First-principles data

scalar-relativistic r2SCAN predicts that the Rb–Lu pair (neutral atoms, isolated) (energetically lowest electronic state obtained) has an energy gap between the two lowest electronic configurations found at 1.1 Å of 0.61 eV, an energy gap between the two lowest electronic configurations found at 1.2 Å of 0.63 eV, an energy gap between the two lowest electronic configurations found at 1.3 Å of 0.59 eV, an energy gap between the two lowest electronic configurations found at 1.4 Å of 0.44 eV, an energy gap between the two lowest electronic configurations found at 1.5 Å of 0.16 eV and an energy gap between the two lowest electronic configurations found at 1.6 Å of 0.01 eV.
scalar-relativistic r2SCAN predicts that an isolated pair of neutral Sc and Rb atoms (lowest electronic state found) has an energy gap between the two lowest electronic configurations found at 2.8 Å of 0.32 eV and an energy gap between the two lowest electronic configurations found at 3 Å of 0.24 eV.
scalar-relativistic r2SCAN gives an isolated pair of neutral Be and Y atoms (lowest electronic state found) an energy gap between the two lowest electronic configurations found at 0.1 Å of 0.78 eV, an energy gap between the two lowest electronic configurations found at 0.125 Å of 0.57 eV, an energy gap between the two lowest electronic configurations found at 0.15 Å of 0.51 eV, an energy gap between the two lowest electronic configurations found at 0.2 Å of 0.50 eV, an energy gap between the two lowest electronic configurations found at 0.25 Å of 0.33 eV and an energy gap between the two lowest electronic configurations found at 0.3 Å of 0.24 eV.
scalar-relativistic r2SCAN gives the Na–Cd pair (neutral atoms, isolated) (energetically lowest electronic state obtained) an energy gap between the two lowest electronic configurations found at 1.6 Å of 0.07 eV, an energy gap between the two lowest electronic configurations found at 1.8 Å of 0.21 eV, an energy gap between the two lowest electronic configurations found at 2 Å of 0.36 eV, an energy gap between the two lowest electronic configurations found at 2.2 Å of 0.52 eV, an energy gap between the two lowest electronic configurations found at 2.4 Å of 0.68 eV and an energy gap between the two lowest electronic configurations found at 2.6 Å of 0.84 eV.
scalar-relativistic r2SCAN gives the Ba–Bi pair (neutral atoms, isolated) (energetically lowest electronic state obtained) an energy gap between the two lowest electronic configurations found at 1.1 Å of 0.89 eV, an energy gap between the two lowest electronic configurations found at 1.2 Å of 0.03 eV, an energy gap between the two lowest electronic configurations found at 1.3 Å of 0.36 eV, an energy gap between the two lowest electronic configurations found at 1.4 Å of 0.37 eV, an energy gap between the two lowest electronic configurations found at 1.5 Å of 0.16 eV and an energy gap between the two lowest electronic configurations found at 1.6 Å of 0.11 eV.
scalar-relativistic r2SCAN gives the Al–Rh pair (neutral atoms, isolated) (energetically lowest electronic state obtained) an energy gap between the two lowest electronic configurations found at 0.6 Å of 0.94 eV, an energy gap between the two lowest electronic configurations found at 0.8 Å of 0.59 eV, an energy gap between the two lowest electronic configurations found at 0.9 Å of 0.45 eV, an energy gap between the two lowest electronic configurations found at 1 Å of 0.11 eV, an energy gap between the two lowest electronic configurations found at 1.1 Å of 0.80 eV and an energy gap between the two lowest electronic configurations found at 1.6 Å of 0.92 eV.
scalar-relativistic r2SCAN predicts that the Te–Tl pair (neutral atoms, isolated) (energetically lowest electronic state obtained) has an energy gap between the two lowest electronic configurations found at 2.4 Å of 0.64 eV.
scalar-relativistic r2SCAN gives the Be–La pair (neutral atoms, isolated) (energetically lowest electronic state obtained) an energy gap between the two lowest electronic configurations found at 1.1 Å of 0.52 eV, an energy gap between the two lowest electronic configurations found at 1.2 Å of 0.43 eV, an energy gap between the two lowest electronic configurations found at 1.3 Å of 0.37 eV, an energy gap between the two lowest electronic configurations found at 1.4 Å of 0.32 eV, an energy gap between the two lowest electronic configurations found at 1.5 Å of 0.24 eV and an energy gap between the two lowest electronic configurations found at 1.6 Å of 0.10 eV.
scalar-relativistic r2SCAN predicts that an isolated pair of neutral B and Ag atoms (lowest electronic state found) has an energy gap between the two lowest electronic configurations found at 1 Å of 0.37 eV, an energy gap between the two lowest electronic configurations found at 1.1 Å of 0.31 eV, an energy gap between the two lowest electronic configurations found at 1.2 Å of 0.26 eV, an energy gap between the two lowest electronic configurations found at 1.3 Å of 0.24 eV, an energy gap between the two lowest electronic configurations found at 1.4 Å of 0.24 eV and an energy gap between the two lowest electronic configurations found at 1.5 Å of 0.25 eV.
scalar-relativistic r2SCAN predicts that the Mg–Hf pair (neutral atoms, isolated) (energetically lowest electronic state obtained) has an energy gap between the two lowest electronic configurations found at 2.2 Å of 0.11 eV, an energy gap between the two lowest electronic configurations found at 2.4 Å of 0.03 eV, an energy gap between the two lowest electronic configurations found at 2.6 Å of 0.13 eV and an energy gap between the two lowest electronic configurations found at 2.8 Å of 0.23 eV.
scalar-relativistic r2SCAN gives the S–Ir pair (neutral atoms, isolated) (energetically lowest electronic state obtained) an energy gap between the two lowest electronic configurations found at 0.35 Å of 0.43 eV, an energy gap between the two lowest electronic configurations found at 0.6 Å of 0.13 eV, an energy gap between the two lowest electronic configurations found at 0.7 Å of 0.11 eV, an energy gap between the two lowest electronic configurations found at 0.9 Å of 0.48 eV, an energy gap between the two lowest electronic configurations found at 1.1 Å of 0.21 eV and an energy gap between the two lowest electronic configurations found at 1.2 Å of 0.71 eV.
scalar-relativistic r2SCAN gives the Ru–Au pair (neutral atoms, isolated) (energetically lowest electronic state obtained) an energy gap between the two lowest electronic configurations found at 0.4 Å of 0.16 eV, an energy gap between the two lowest electronic configurations found at 0.45 Å of 0.18 eV, an energy gap between the two lowest electronic configurations found at 0.5 Å of 0.57 eV, an energy gap between the two lowest electronic configurations found at 0.6 Å of 0.04 eV, an energy gap between the two lowest electronic configurations found at 0.7 Å of 0.17 eV and an energy gap between the two lowest electronic configurations found at 0.8 Å of 0.50 eV.
scalar-relativistic r2SCAN predicts that the Al–Cs pair (neutral atoms, isolated) (energetically lowest electronic state obtained) has an energy gap between the two lowest electronic configurations found at 0.25 Å of 0.26 eV, an energy gap between the two lowest electronic configurations found at 0.3 Å of 0.06 eV, an energy gap between the two lowest electronic configurations found at 0.35 Å of 0.59 eV, an energy gap between the two lowest electronic configurations found at 0.4 Å of 0.04 eV, an energy gap between the two lowest electronic configurations found at 0.45 Å of 0.06 eV and an energy gap between the two lowest electronic configurations found at 0.5 Å of 0.44 eV.
scalar-relativistic r2SCAN gives the He–S pair (neutral atoms, isolated) (energetically lowest electronic state obtained) an energy gap between the two lowest electronic configurations found at 2.6 Å of 0.12 eV and an energy gap between the two lowest electronic configurations found at 2.8 Å of 0.07 eV.
scalar-relativistic r2SCAN gives the Ni–Rh pair (neutral atoms, isolated) (energetically lowest electronic state obtained) an energy gap between the two lowest electronic configurations found at 0.3 Å of 0.47 eV, an energy gap between the two lowest electronic configurations found at 0.5 Å of 0.99 eV, an energy gap between the two lowest electronic configurations found at 0.6 Å of 0.19 eV, an energy gap between the two lowest electronic configurations found at 0.7 Å of 0.21 eV, an energy gap between the two lowest electronic configurations found at 0.8 Å of 0.25 eV and an energy gap between the two lowest electronic configurations found at 0.9 Å of 0.28 eV.
scalar-relativistic r2SCAN predicts that the Y–Pd pair (neutral atoms, isolated) (energetically lowest electronic state obtained) has an energy gap between the two lowest electronic configurations found at 0.3 Å of 0.89 eV, an energy gap between the two lowest electronic configurations found at 0.35 Å of 0.06 eV, an energy gap between the two lowest electronic configurations found at 0.4 Å of 0.33 eV, an energy gap between the two lowest electronic configurations found at 0.45 Å of 0.06 eV, an energy gap between the two lowest electronic configurations found at 0.5 Å of 0.07 eV and an energy gap between the two lowest electronic configurations found at 0.6 Å of 0.61 eV.